Simulation summary

SrZnNiO3 (space group Pmmm) was studied in PET-OMat, harmonic, on a structure that the potential relaxed and DFT didn't, where its lowest Γ-point optical phonon frequency from a machine-learned potential (negative if imaginary) equals 61 cm^-1, its highest Γ-point phonon frequency without LO-TO splitting (machine-learning potential) equals 608 cm^-1, its minimum phonon frequency over cell-doubling q-points with a machine-learned interatomic potential (negative values denote imaginary frequencies) equals 37 cm^-1, its largest imaginary phonon frequency from a machine-learning potential (given as negative, 0 if none) equals 0 cm^-1, its highest phonon wavenumber calculated with a machine-learning force field equals 608 cm^-1 and its average vibrational frequency calculated with a machine-learned force field equals 259 cm^-1.